First-principles data

formula; symmetry; system; theory; remark; result
the reaction CH3CH(CH3)OH* → CH3CH(CH3)O* + H* on Ru(0001) precovered with 2.9 tmm per nm²; -; 1.02 nm² cell, tmm: trimethylenemethane; harmonic transition-state theory on RPBE//rev-vdW-DF2; may be too fast, as any rise to the separated fragments isn't counted; log10 γ (reaction probability per gas-phase collision with the surface, no blocking by the layer, 300 °C) -24.1
amorphous In-Ga oxide (In:Ga = 1:1); -; "O atom (bonded to 1 In and 2 Ga; 2.70 Å from the defect) at interstitial H (charge -1; as H on metal; nearest metals Ga at 1.8 Å, In at 1.9 Å, In at 3.0 Å, In at 3.6 Å and In at 3.7 Å)"; DFT-r2SCAN; "such values missed their lab check; a learned potential made the glass; usually not the lowest form at this charge; includes a lasting rearrangement of the glass"; "¹⁷O C_Q -5.95 MHz; quadrupole asymmetry parameter η 0.87"
TiTaN2; No. 141; silver diffusion by exchange with a vacancy, ordered alloy, substitutional on the N site, paired with a N vacancy; RPBE on r2SCAN geometries; not checked against measurements; solute–vacancy binding energy (positive = attractive) 0.48 eV
SiH3Cl* dissociation to SiH3* and Cl* on the Co/Si-terminated CoSi(100) surface at a preadsorbed CH2CHCH2 coverage of 3.4 nm⁻²; -; surface cell area 1.17 nm²; harmonic transition-state theory on RPBE//rev-vdW-DF2; the layer rearranges into a higher form than its reference, and a lower one may exist; "log10 of the reverse rate constant in s⁻¹ at 300 °C, per site at unit coverages 2.9; log10 γ (reaction probability per gas-phase collision with the surface, no blocking by the layer, 300 °C) -16.4"
Ag interstitial in a-HfO2; -; q = +2, E_F = E_g/2 above the VBM, average of the lowest-energy sites of all cells; HSE06 on r2SCAN geometries; "not checked against measurements; a learned potential made the glass; charge or spin leaves the guest in some cells; the glass settled further in some cells"; E_sol (ref. free Ag atom) 0.86 eV
amorphous Ga-Zn oxide (Ga:Zn = 1:2); -; "O atom (bonded to 4 Zn; 3.16 Å from the defect) at an O vacancy holding one H (charge -1; as H on metal; the missing O was bonded to 4 Zn; nearest metals Zn at 1.8 Å, Zn at 1.8 Å, Zn at 2.0 Å, Zn at 2.2 Å and Ga at 3.1 Å)"; HSE06 on r2SCAN geometries; "such values missed their lab check; a learned potential made the glass; it may ionize in a larger cell; metals trap two of the electrons, and in HSE06 such forms are almost never as stable as charge +1"; ¹⁷O C_Q -2.56 MHz
clean Si(111)-2×2 adatom surface; -; "reaction GeH3Cl(g) → GeH3* + Cl* (dissociative adsorption; GeH3 goes to the Si rest atom and Cl to the Si adatom) at an adatom and the nearest rest atom (bare Si and bare Si), 1.54 nm² surface cell"; r2SCAN+rVV10; -; "R(Ge-Si) in the transition-state geometry, new bond 2.77 Å; R(Cl-Si) in the transition-state geometry, new bond 3.04 Å; d(Ge–Cl) at the TS (bond cleaved) 2.33 Å; lower-bound estimate of the transition structure's imaginary frequency 146 cm^-1"
single Pd adatom at a close-packed step of fcc Co(100); -; -; transition-state theory on r2SCAN+rVV10 with RPBE's prefactor; this method missed its lab check on barriers; "per-path rate constant for adatom hopping on the terrace at 25 °C 110 s⁻¹; per-path rate constant for adatom hopping on the terrace at 100 °C 13000 s⁻¹; per-path rate constant for adatom hopping on the terrace at 250 °C 3e+06 s⁻¹; per-path rate constant for adatom hopping on the terrace at 400 °C 6.1e+07 s⁻¹"
a-InGaO (In:Ga = 1:2); -; O atom (bonded to 2 In and 1 Ga at 1.82 to 2.17 Å), undefected host, quenched structure no. 6; HSE06 on r2SCAN geometries; "such values missed their lab check; a learned potential made the glass; the sign means little, as η is near 1"; ¹⁷O C_Q 5.12 MHz
orthorhombic (Pca2_1) Hf0.5Zr0.5O2(001) ferroelectric capacitor with O-terminated RuO2(100) electrodes at zero bias; -; 8 cation planes thick, ordered alloy, rutile RuO2 strained to fit the film, abrupt single-domain model, polarization counted from cubic fluorite, with 1/2 H added for each outermost cation at its top interface, polarized toward the top interface, at the interface that the polarization points toward; r2SCAN+rVV10; "not checked against measurements; an electrode reconstructed; the film reconstructed here"; "areal density of O-H bonds 2.5 per nm²; shortest length of O-H bonds 0.98 Å; mean length of O-H bonds 0.99 Å"
Ni interstitial in a-InGaZnO4; -; q = +3, E_F = E_g/2 above the VBM, average of the lowest-energy sites of all cells; DD-PBE0 on r2SCAN geometries; "not checked against measurements; a learned potential made the glass"; E_sol (ref. free Ni atom) -5.61 eV
low-cristobalite SiO2(101) (single-silanol coverage: 4.9 nm⁻²); -; band of the O-H stretch of OH bonded to Hf and Si (one mode per cell) at the reacting site after the step O-Hf(NEtMe)(OH)2* + H2O → O-Hf(OH)3* + HNEtMe (earlier: Hf(NEtMe)4 binds at O-H and loses NEtMe as HNEtMe, then H2O replaces the grafted group's NEtMe with OH, releasing HNEtMe (twice)), cell area 1.6 nm²; DFT-PBEsol; the product may have lower forms; bond length averaged over the stretching bonds 0.982 Å
free-standing (101) slab of tetragonal (P42/nmc) ZrO2 with 6 cation layers; -; indexed on a 3.6 × 3.6 × 5.2 Å cell, with 2 H2O taken up on each face, doped with 1 La for Zr and 1 interstitial H per 45 Å² cell, dopants in the second cation layer; r2SCAN on r2SCAN+rVV10 geometries; "not checked against measurements; sensitive to the arrangement of H"; change in E_vac(dopant side) − E_vac(far side) due to doping 0.04 eV
monoclinic ZrO2(010) sandwiched between TiN(001) electrodes with an excess of 5.5 O atoms/nm²; -; "Ti atom (bonded to 5 N at 1.96 to 2.19 Å and 1 Cl at 2.49 Å; bonded to the added Cl; 2.4 Å into the electrode from the electrode's outer plane) at Cl on N's site (in the electrode's outer plane) in a stack"; DFT-r2SCAN; one small model of the interface; ground-state Bader charge of Ti 1.82 e
wurtzite GaN; P63mc; Mn on Ga's site next to Si on Ga's site, charge +1, spin 2, about Cs symmetry, nucleus: Ga with 4 N at 1.94 to 1.98 Å, 3.19 Å from the atom with the most spin; PBEsol on HSE06 geometries; -; "C_Q(⁶⁹Ga) 8.75 MHz; net unpaired spin inside the atomic Voronoi polyhedron 0.008 electrons"
W(C2H4)Br* fragmentation step giving WBr* + C2H4* on an W(110) slab; -; -; harmonic transition-state theory on optB88-vdW//rev-vdW-DF2; the same calculation in rev-vdW-DF2 missed its lab check on barriers; "log10 of the forward rate constant in s⁻¹ at 200 °C -3.3; log10 of the forward rate constant in s⁻¹ at 300 °C -0.5; log10 of the forward rate constant in s⁻¹ at 400 °C 1.4; log10 of the reverse rate constant in s⁻¹ at 300 °C, per site at unit coverages 2.3"
ZrCp(NMe2)3 adsorbed on fluorinated bixbyite In2O3(111), with 3.4 bridging F per nm²; -; coverage 0.56 per nm², intact; r2SCAN+rVV10; a bond of the surface opens; "adsorbate net charge from Bader analysis 0.33 e; adsorption-induced change in vacuum level, ΔE_vac -1.09 eV"
diamond-cubic germanium; No. 227; P_Ge-P_Ge, net magnetization 1 μB (q = +1), 0 μB (q = 0); HISS; "the pair isn't bound at some charges; such values missed their lab check"; "reorganisation energy λ for q = +1, starting at the q = 0 equilibrium geometry 0.20 eV; Huang–Rhys factor S for relaxation in charge state +1 from the geometry of charge state 0 13; ħΩ (charge +1, +1/0 configuration coordinate) 16 meV; reorganisation energy λ for q = 0, starting at the q = +1 equilibrium geometry 0.22 eV; Huang–Rhys factor S for relaxation in charge state 0 from the geometry of charge state +1 13; ħΩ (charge 0, +1/0 configuration coordinate) 17 meV"
hydrogen-covered AlN(0001); -; neutral Sb atom on N's site, H atop 3 of 4 outermost atoms, 1.00 nm² lateral cell; r2SCAN+rVV10; -; mean length of the Sb atom's bonds to the host (in the sixth atomic layer) 2.48 Å
iPr-amd adsorbed on Al-terminated Ni2Al3(10-11); -; iPr-amd: N,N'-diisopropylacetamidinate; r2SCAN+rVV10//rev-vdW-DF2; the same calculation in rev-vdW-DF2 missed its lab check; formation energy (gas-phase references: CH4, NH3, H2) 5.02 eV
protonolysis reaction W(NH2)3F3(g) + NH3(g) → W(NH2)4F2(g) + HF(g); -; -; ωB97X-D3(BJ); -; "newly formed W–N bond distance in product 1 1.95 Å; first-product Mayer bond order for the newly created W–N bond 1.21; Hirshfeld charge of W in the first product 0.76 e; length of the newly formed H–F bond in the second product 0.93 Å; Mayer's bond order for the new hydrogen-fluorine bond in the second-listed product 0.97"
boron nitride; No. 216; Co_B defect, net magnetization 2 μB (q = 0), 3 μB (q = -1); DD-r2SCAN; such values missed their lab check; "vertical PL energy, conduction band electron captured by the defect at q = 0 3.78 eV; optical ionization energy (vertical) for electron detrapping from charge -1 4.87 eV; E_em^vert (h⁺ capture, initial q = -1) 1.81 eV; E_abs for hole photoemission to the valence band from q = 0 (vertical) 2.90 eV"
Pt(111)/w-Al0.67Sc0.33N(0001)/Pt(111) capacitor in short circuit; -; 8 cation planes thick, ordered alloy with zigzag chains of the rarer cation, fcc Pt strained to fit the film, single domain, with In in place of all the outermost cations at its top interface; r2SCAN+rVV10; "not checked against measurements; a band edge is near the Fermi level in r2SCAN+rVV10, so carriers may spill into the film; an interface reacted"; polarisation-induced change in mean electron barrier Δφ_n (both interfaces, up state minus down state) 0.40 eV
tellurium-doped GaSb (F-43m) with a dopant concentration of 2.7×10²⁰ atoms/cm³ (1.56% of the antimony replaced); -; neutral dopant repeated periodically, cell clamped at the dopant-free r2SCAN+rVV10 lattice, SO coupling ignored; LAK on r2SCAN geometries; "not checked against measurements; the sampled k-points may miss some valleys"; E_F − E_CBM of the pure host at equal electron concentration with a homogeneous compensating background charge 0.348 eV